* α-KNO3, electrons as charge carriers: HSE06+SOC Seebeck coefficient at 900 K (doping 1e+18 per cm³) -727 μV/K, Seebeck coefficient at 900 K (doping 1e+19 per cm³) -529 μV/K, Seebeck coefficient at 900 K (doping 1e+20 per cm³) -332 μV/K, Seebeck coefficient at 900 K (doping 1e+21 per cm³) -152 μV/K
* cubic InKRb2F6, electrons as charge carriers: r²SCAN+SOC Seebeck coefficient at 900 K (doping 1e+18 per cm³) -561 μV/K, Seebeck coefficient at 900 K (doping 1e+19 per cm³) -364 μV/K, Seebeck coefficient at 900 K (doping 1e+20 per cm³) -178 μV/K
* MoLiRbO4 (space group Cc, monoclinic), hole carriers: HSE06+SOC (remark: The holes are so heavy that they may hop rather than move in bands, which the calculation assumes) Seebeck coefficient at 900 K (doping 1e+18 per cm³) 867 μV/K, Seebeck coefficient at 900 K (doping 1e+19 per cm³) 668 μV/K, Seebeck coefficient at 900 K (doping 1e+20 per cm³) 470 μV/K, Seebeck coefficient at 900 K (doping 1e+21 per cm³) 273 μV/K
* CaScAlSiO6 (space group C2), holes: HSE06+SOC (remark: The holes are so heavy that they may hop rather than move in bands, which the calculation assumes) Seebeck coefficient at 900 K (doping 1e+18 per cm³) 812 μV/K, Seebeck coefficient at 900 K (doping 1e+19 per cm³) 614 μV/K, Seebeck coefficient at 900 K (doping 1e+20 per cm³) 415 μV/K, Seebeck coefficient at 900 K (doping 1e+21 per cm³) 214 μV/K
* Bi2SiO5 (space group C2/c, monoclinic), hole carriers: HSE06+SOC (remark: The holes are so heavy that they may hop rather than move in bands, which the calculation assumes) Seebeck coefficient at 900 K (doping 1e+18 per cm³) 825 μV/K, Seebeck coefficient at 900 K (doping 1e+19 per cm³) 627 μV/K, Seebeck coefficient at 900 K (doping 1e+20 per cm³) 428 μV/K, Seebeck coefficient at 900 K (doping 1e+21 per cm³) 229 μV/K
* TeO2 (space group C2/c, monoclinic), hole carriers: HSE06+SOC Seebeck coefficient at 900 K (doping 1e+18 per cm³) 672 μV/K, Seebeck coefficient at 900 K (doping 1e+19 per cm³) 474 μV/K, Seebeck coefficient at 900 K (doping 1e+20 per cm³) 280 μV/K, Seebeck coefficient at 900 K (doping 1e+21 per cm³) 118 μV/K
* α-V2Mg2O7 (space group P21/c, monoclinic), electrons as charge carriers: r²SCAN+SOC (remark: The electrons are so heavy that they may hop rather than move in bands, which the calculation assumes) Seebeck coefficient at 900 K (doping 1e+18 per cm³) -906 μV/K, Seebeck coefficient at 900 K (doping 1e+19 per cm³) -707 μV/K, Seebeck coefficient at 900 K (doping 1e+20 per cm³) -509 μV/K, Seebeck coefficient at 900 K (doping 1e+21 per cm³) -310 μV/K
* Ba3In2P4O16 (space group P21/c, monoclinic), hole carriers: r²SCAN+SOC (remark: The holes are so heavy that they may hop rather than move in bands, which the calculation assumes) Seebeck coefficient at 900 K (doping 1e+18 per cm³) 819 μV/K, Seebeck coefficient at 900 K (doping 1e+19 per cm³) 621 μV/K, Seebeck coefficient at 900 K (doping 1e+20 per cm³) 423 μV/K, Seebeck coefficient at 900 K (doping 1e+21 per cm³) 225 μV/K
* Li2O2 (space group Pnma), electrons: r²SCAN+SOC Seebeck coefficient at 900 K (doping 1e+18 per cm³) -841 μV/K, Seebeck coefficient at 900 K (doping 1e+19 per cm³) -643 μV/K, Seebeck coefficient at 900 K (doping 1e+20 per cm³) -444 μV/K, Seebeck coefficient at 900 K (doping 1e+21 per cm³) -246 μV/K
* CrCaO4 (space group Cmcm, orthorhombic), hole carriers: r²SCAN+SOC Seebeck coefficient at 900 K (doping 1e+18 per cm³) 810 μV/K, Seebeck coefficient at 900 K (doping 1e+19 per cm³) 612 μV/K, Seebeck coefficient at 900 K (doping 1e+20 per cm³) 413 μV/K, Seebeck coefficient at 900 K (doping 1e+21 per cm³) 217 μV/K
* TaCu2TlS4 (space group Ama2, orthorhombic), electrons as charge carriers: HSE06+SOC Seebeck coefficient at 900 K (doping 1e+18 per cm³) -730 μV/K, Seebeck coefficient at 900 K (doping 1e+19 per cm³) -532 μV/K, Seebeck coefficient at 900 K (doping 1e+20 per cm³) -335 μV/K, Seebeck coefficient at 900 K (doping 1e+21 per cm³) -148 μV/K
* WZn3N4 (space group Pmn21, orthorhombic), electrons as charge carriers: HSE06+SOC Seebeck coefficient at 900 K (doping 1e+18 per cm³) -807 μV/K, Seebeck coefficient at 900 K (doping 1e+19 per cm³) -609 μV/K, Seebeck coefficient at 900 K (doping 1e+20 per cm³) -411 μV/K, Seebeck coefficient at 900 K (doping 1e+21 per cm³) -219 μV/K
* ZnCa3Ge5O14 (space group P321, trigonal), hole carriers: HSE06+SOC (remark: The holes are so heavy that they may hop rather than move in bands, which the calculation assumes) Seebeck coefficient at 900 K (doping 1e+18 per cm³) 817 μV/K, Seebeck coefficient at 900 K (doping 1e+19 per cm³) 618 μV/K, Seebeck coefficient at 900 K (doping 1e+20 per cm³) 420 μV/K, Seebeck coefficient at 900 K (doping 1e+21 per cm³) 217 μV/K
* Y2VO8As (space group I-4m2, tetragonal), electrons as charge carriers: HSE06+SOC Seebeck coefficient at 900 K (doping 1e+18 per cm³) -733 μV/K, Seebeck coefficient at 900 K (doping 1e+19 per cm³) -534 μV/K, Seebeck coefficient at 900 K (doping 1e+20 per cm³) -338 μV/K, Seebeck coefficient at 900 K (doping 1e+21 per cm³) -153 μV/K
* Be2TeS (space group I-42d), electrons: r²SCAN+SOC Seebeck coefficient at 900 K (doping 1e+18 per cm³) -614 μV/K, Seebeck coefficient at 900 K (doping 1e+19 per cm³) -417 μV/K, Seebeck coefficient at 900 K (doping 1e+20 per cm³) -226 μV/K, Seebeck coefficient at 900 K (doping 1e+21 per cm³) -79 μV/K
* InSbSe4 (space group P2/m, monoclinic), electrons as charge carriers: r²SCAN+SOC (remark: The undoped crystal's own electrons and holes change the coefficient by 10 μV/K or more up to 10²⁰ per cm³ at 300 K, up to 10²⁰ at 600 K and up to 10²⁰ at 900 K, and the second set's often at heavier doping and lower temperature too. Those values, of which some even have their sign reversed, hang on the overlap, and on giving electrons and holes the same relaxation time. r2SCAN can close a real gap. HSE06 gives these bands a gap of 0.11 eV) Seebeck coefficient at 900 K (doping 1e+18 per cm³) -7 μV/K, Seebeck coefficient at 900 K (doping 1e+19 per cm³) -8 μV/K, Seebeck coefficient at 900 K (doping 1e+20 per cm³) -21 μV/K, Seebeck coefficient at 900 K (doping 1e+21 per cm³) -66 μV/K
* AsSe2 (space group C2/m), holes: HSE06+SOC Seebeck coefficient at 900 K (doping 1e+18 per cm³) 577 μV/K, Seebeck coefficient at 900 K (doping 1e+19 per cm³) 419 μV/K, Seebeck coefficient at 900 K (doping 1e+20 per cm³) 229 μV/K, Seebeck coefficient at 900 K (doping 1e+21 per cm³) 98 μV/K
* InBiS2 (space group R-3m, rhombohedral), hole carriers: HSE06+SOC Seebeck coefficient at 900 K (doping 1e+18 per cm³) -5 μV/K, Seebeck coefficient at 900 K (doping 1e+19 per cm³) -5 μV/K, Seebeck coefficient at 900 K (doping 1e+20 per cm³) -5 μV/K, Seebeck coefficient at 900 K (doping 1e+21 per cm³) -6 μV/K
* SnInAuSe3 (space group Cmcm, orthorhombic), hole carriers: r²SCAN+SOC (remark: The undoped crystal's own electrons and holes change the coefficient by 10 μV/K or more up to 10¹⁹ per cm³ at 600 K and up to 10¹⁹ at 900 K, and the second set's often at heavier doping and lower temperature too. Those values hang on the gap, and on giving electrons and holes the same relaxation time. r2SCAN usually makes a gap too narrow. HSE06 gives these bands a gap of 0.63 eV) Seebeck coefficient at 900 K (doping 1e+18 per cm³) 12 μV/K, Seebeck coefficient at 900 K (doping 1e+19 per cm³) 129 μV/K, Seebeck coefficient at 900 K (doping 1e+20 per cm³) 179 μV/K, Seebeck coefficient at 900 K (doping 1e+21 per cm³) 58 μV/K
* Cu4CaAs2 (space group R-3m, rhombohedral), electrons as charge carriers: r²SCAN+SOC (remark: The undoped crystal's own electrons and holes change the coefficient by 10 μV/K or more up to 10²¹ per cm³ at 300 K, up to 10²¹ at 600 K and up to 10²¹ at 900 K, and the second set's often at heavier doping and lower temperature too. Those values hang on the overlap, and on giving electrons and holes the same relaxation time. r2SCAN can close a real gap. HSE06 gives these bands no gap) Seebeck coefficient at 900 K (doping 1e+18 per cm³) -22 μV/K, Seebeck coefficient at 900 K (doping 1e+19 per cm³) -22 μV/K, Seebeck coefficient at 900 K (doping 1e+20 per cm³) -21 μV/K, Seebeck coefficient at 900 K (doping 1e+21 per cm³) -18 μV/K
* chalcopyrite BeSiAs2, electrons as charge carriers: r²SCAN+SOC Seebeck coefficient at 900 K (doping 1e+18 per cm³) -652 μV/K, Seebeck coefficient at 900 K (doping 1e+19 per cm³) -457 μV/K, Seebeck coefficient at 900 K (doping 1e+20 per cm³) -265 μV/K, Seebeck coefficient at 900 K (doping 1e+21 per cm³) -109 μV/K
* PrCsS2 (space group R-3m, rhombohedral), hole carriers: HSE06 Seebeck coefficient at 900 K (doping 1e+18 per cm³) 791 μV/K, Seebeck coefficient at 900 K (doping 1e+19 per cm³) 593 μV/K, Seebeck coefficient at 900 K (doping 1e+20 per cm³) 397 μV/K, Seebeck coefficient at 900 K (doping 1e+21 per cm³) 214 μV/K
* Cd2SrSb2 (space group P-3m1, trigonal), hole carriers: r²SCAN+SOC (remark: The undoped crystal's own electrons and holes change the coefficient by 10 μV/K or more up to 10¹⁸ per cm³ at 300 K, up to 10¹⁹ at 600 K and up to 10¹⁹ at 900 K, and the second set's often at heavier doping and lower temperature too. Those values, of which some even have their sign reversed, hang on the gap, and on giving electrons and holes the same relaxation time. r2SCAN usually makes a gap too narrow. HSE06 gives these bands a gap of 0.40 eV) Seebeck coefficient at 900 K (doping 1e+18 per cm³) -83 μV/K, Seebeck coefficient at 900 K (doping 1e+19 per cm³) 32 μV/K, Seebeck coefficient at 900 K (doping 1e+20 per cm³) 170 μV/K
* Mg3MoO6 (space group R-3), holes: HSE06+SOC (remark: The holes are so heavy that they may hop rather than move in bands, which the calculation assumes) Seebeck coefficient at 900 K (doping 1e+18 per cm³) 844 μV/K, Seebeck coefficient at 900 K (doping 1e+19 per cm³) 646 μV/K, Seebeck coefficient at 900 K (doping 1e+20 per cm³) 448 μV/K, Seebeck coefficient at 900 K (doping 1e+21 per cm³) 249 μV/K
* ZnSr2TeO6 (space group C2/m, monoclinic), electrons as charge carriers: r²SCAN+SOC Seebeck coefficient at 900 K (doping 1e+18 per cm³) -506 μV/K, Seebeck coefficient at 900 K (doping 1e+19 per cm³) -310 μV/K, Seebeck coefficient at 900 K (doping 1e+20 per cm³) -134 μV/K
* PdZnLa2O6 (space group P21/c, monoclinic), hole carriers: r²SCAN+SOC Seebeck coefficient at 900 K (doping 1e+18 per cm³) 811 μV/K, Seebeck coefficient at 900 K (doping 1e+19 per cm³) 618 μV/K, Seebeck coefficient at 900 K (doping 1e+20 per cm³) 420 μV/K, Seebeck coefficient at 900 K (doping 1e+21 per cm³) 225 μV/K
* SnZnP14 (space group Pnma, orthorhombic), hole carriers: r²SCAN+SOC (remark: The undoped crystal's own electrons and holes change the coefficient by 10 μV/K or more up to 10¹⁸ per cm³ at 900 K, and the second set's often at heavier doping and lower temperature too. Those values hang on the gap, and on giving electrons and holes the same relaxation time. r2SCAN usually makes a gap too narrow. In the DFT code and without spin-orbit coupling, HSE06 gives these bands a gap of 1.88 eV) Seebeck coefficient at 900 K (doping 1e+18 per cm³) 721 μV/K, Seebeck coefficient at 900 K (doping 1e+19 per cm³) 540 μV/K, Seebeck coefficient at 900 K (doping 1e+20 per cm³) 343 μV/K, Seebeck coefficient at 900 K (doping 1e+21 per cm³) 151 μV/K
* Sr2OCN2 (space group R-3m, rhombohedral), electrons as charge carriers: HSE06+SOC Seebeck coefficient at 900 K (doping 1e+18 per cm³) -735 μV/K, Seebeck coefficient at 900 K (doping 1e+19 per cm³) -536 μV/K, Seebeck coefficient at 900 K (doping 1e+20 per cm³) -340 μV/K, Seebeck coefficient at 900 K (doping 1e+21 per cm³) -157 μV/K
* Sr-åkermanite (Sr2MgSi2O7) (space group P-421m), holes: HSE06+SOC Seebeck coefficient at 900 K (doping 1e+18 per cm³) 850 μV/K, Seebeck coefficient at 900 K (doping 1e+19 per cm³) 651 μV/K, Seebeck coefficient at 900 K (doping 1e+20 per cm³) 453 μV/K, Seebeck coefficient at 900 K (doping 1e+21 per cm³) 254 μV/K
* Lu2BaO4 (space group Fd-3m, cubic), hole carriers: r²SCAN+SOC Seebeck coefficient at 900 K (doping 1e+18 per cm³) 830 μV/K, Seebeck coefficient at 900 K (doping 1e+19 per cm³) 632 μV/K, Seebeck coefficient at 900 K (doping 1e+20 per cm³) 433 μV/K, Seebeck coefficient at 900 K (doping 1e+21 per cm³) 234 μV/K
* HgSO4 (space group Pmn21, orthorhombic), electrons as charge carriers: r²SCAN+SOC Seebeck coefficient at 900 K (doping 1e+18 per cm³) -516 μV/K, Seebeck coefficient at 900 K (doping 1e+19 per cm³) -320 μV/K, Seebeck coefficient at 900 K (doping 1e+20 per cm³) -142 μV/K
* IrSiS (space group P21/c), holes: r²SCAN+SOC (remark: The undoped crystal's own electrons and holes change the coefficient by 10 μV/K or more up to 10¹⁸ per cm³ at 900 K, and the second set's often at heavier doping and lower temperature too. Those values hang on the gap, and on giving electrons and holes the same relaxation time. r2SCAN usually makes a gap too narrow. HSE06 gives these bands a gap of 1.75 eV) Seebeck coefficient at 900 K (doping 1e+18 per cm³) 703 μV/K, Seebeck coefficient at 900 K (doping 1e+19 per cm³) 525 μV/K, Seebeck coefficient at 900 K (doping 1e+20 per cm³) 332 μV/K, Seebeck coefficient at 900 K (doping 1e+21 per cm³) 160 μV/K